r2SCAN meta-GGA run on BaPtIn2 (Cmcm), r2SCAN structure, axes a < c < b finished: average carrier speed at the Fermi level = 6.34 ×10⁵ m/s
r2SCAN + SOC run on AuGa (Pnma), geometry optimized at the r²SCAN level, axis convention b < a < c finished: average carrier speed at the Fermi level = 10.7 ×10⁵ m/s
HSE06 hybrid DFT run on Rh3Te4 (C2/m), structure optimized with r2SCAN, axes chosen so that a > c > b finished: average carrier speed at the Fermi level = 7.23 ×10⁵ m/s
HSE06 hybrid DFT run on K2SrIn7 (Cmcm), r2SCAN structure, axes a < b < c finished: average carrier speed at the Fermi level = 6.30 ×10⁵ m/s
r2SCAN + SOC run on Ca2Ag7 (Cmcm), geometry optimized at the r²SCAN level, axis convention b < a < c finished: average carrier speed at the Fermi level = 7.37 ×10⁵ m/s
DFT (PBEsol) run on B2 ScPd, geometry optimized at the r²SCAN level finished: average carrier speed at the Fermi level = 6.80 ×10⁵ m/s
HSE06 hybrid DFT run on Nb4AlC3 MAX phase, geometry optimized at the r²SCAN level finished: average carrier speed at the Fermi level = 5.02 ×10⁵ m/s
HSE06 hybrid DFT run on HfGa2 (I4_1/amd), geometry optimized at the r²SCAN level finished: average carrier speed at the Fermi level = 7.40 ×10⁵ m/s
LAK run on NaTl (Fd-3m), r2SCAN structure (remark: the lattice has imaginary phonons at 295 K in one or more functionals) finished: average carrier speed at the Fermi level = 7.75 ×10⁵ m/s
HSE06 hybrid DFT run on PdTl2 (I4/mcm), geometry optimized at the r²SCAN level finished: average carrier speed at the Fermi level = 9.50 ×10⁵ m/s
HSE06 hybrid DFT run on La4MgIr (F-43m), geometry optimized at the r²SCAN level finished: average carrier speed at the Fermi level = 2.23 ×10⁵ m/s
r2SCAN + SOC run on Ca3Ir4Ge4 (I-43m), r2SCAN structure finished: average carrier speed at the Fermi level = 2.56 ×10⁵ m/s